Simulation summary

r2SCAN predicts that the silver zinc fluoride AgZn2F5 (Cmcm, no. 63) has a one-dimensional rms displacement of Ag atoms at 298 K of 0.152 angstrom, a one-dimensional rms displacement of Zn atoms at 298 K of 0.102 angstrom and a one-dimensional rms displacement of F atoms at 298 K of 0.133 angstrom.
r2SCAN+U and HSE06 gives the cobalt vanadium oxide CoVO3 (P-1, no. 2) an ion-clamped dielectric constant of 5.74, an ionic contribution to the dielectric constant of 13.0, a refractive index (RI) of 2.40, a birefringence Δn of 0.293, a reflectance R (hν < Eg) of 0.169 and an αel of 7.36 Å³ per formula unit.
r2SCAN + SOC predicts that valence-band holes in barium lanthanum tantalum oxide Ba2LaTaO6 (P21/c, no. 14) has a peak τ-scaled power factor σS²/τ at 300 K of 20 ×10¹⁰ W/(m K² s), a peak τ-scaled power factor σS²/τ at 600 K of 30 ×10¹⁰ W/(m K² s) and a peak τ-scaled power factor σS²/τ at 900 K of 35 ×10¹⁰ W/(m K² s).
r2SCAN + SOC gives valence-band holes in calcium zinc oxide CaZn7O8 (P3m1, no. 156) a Seebeck coefficient at 900 K and a carrier concentration of 1e+18 cm⁻³ of 819 μV/K, a Seebeck coefficient at 900 K and a carrier concentration of 1e+19 cm⁻³ of 622 μV/K, a Seebeck coefficient at 900 K and a carrier concentration of 1e+20 cm⁻³ of 424 μV/K and a Seebeck coefficient at 900 K and a carrier concentration of 1e+21 cm⁻³ of 228 μV/K.